r2SCAN+rVV10 predicts that one CH4 molecule in organosilicate glass (SiCOH) with two methyl groups to three Si (modelled as Si27C18O45H54) (at one cell's lowest site, centred 1.04 Å from the nearest atom of the undisturbed glass, closest contact H to H 2.46 Å, at rest) (remark: the glass is a bond-switching model) has a harmonic wavenumber ν̃ of the 13th highest guest mode in a rigid glass matrix of 140 1/cm, a harmonic wavenumber ν̃ of the 14th highest guest mode in a rigid glass matrix of 100 1/cm and a harmonic wavenumber ν̃ of the 15th highest guest mode in a rigid glass matrix of 80 1/cm. r2SCAN+rVV10 gives one Ne atom in Si32C16O48H32 supercell representing OSG (SiCOH) with one CH2 bridge per three oxygen bridges (at rest in the deepest energy well of a single cell, centered 2.56 Å from the closest atom of the undisturbed matrix, with a closest contact of 2.60 Å between Ne and H) (remark: the glass is a bond-switching model) a harmonic vibrational frequency of the guest's highest mode with the glass atoms frozen of 90 1/cm, a 2nd highest harmonic normal-mode frequency of the gas species with the glass network fixed of 50 1/cm and a 3rd highest harmonic vibrational wavenumber of the guest in the rigid glass of 40 1/cm.